With LDA, we obtain for a BCT-ZnO(100) slab (slab thickness = 11.0 Å) an ionisation energy of 5.94 eV. In experiments on ZnO (P63mc), the ionisation energy is 7.82 eV (photothreshold).
Calculations on the (10-10) surface of LiBaBi [P-62m] (7.3 Å film) with revTPSS yield an ionisation energy of 2.71 eV.